Simulation summary

the reactant complex of the gas-phase oxidative addition TaHCp2 + N2H4 → TaH(NH2)2Cp2 (multiplicity = 3) was studied in ωB97X-D3(BJ), where its length of the N-N bond cleaved in the reaction equals 1.43 Å, its Mayer bond order of the N-N bond cleaved in the reaction equals 1.11, its tantalum–nitrogen distance of the shorter bond formed during the reaction equals 3.80 Å, its tantalum–nitrogen Mayer bond order for the shorter bond formed during the reaction equals 0.04, its Ta···N separation for the longer bond made in the reaction equals 3.97 Å and its bond order from Mayer analysis of the longer Ta–N bond formed on going from reactants to products equals 0.00.
Within ωB97X-D3(BJ), the reactant complex of the gas-phase oxidative addition CoCl2 + N2H4 → Co(NH2)2Cl2 (quartet) is found to have a length of the N-N bond cleaved in the reaction of 1.43 Å, a Mayer bond order of the N-N bond cleaved in the reaction of 1.06, a cobalt–nitrogen distance of the shorter bond formed during the reaction of 2.09 Å, a cobalt–nitrogen Mayer bond order for the shorter bond formed during the reaction of 0.45, a Co···N separation for the longer bond made in the reaction of 2.92 Å and a bond order from Mayer analysis of the longer Co–N bond formed on going from reactants to products of 0.00.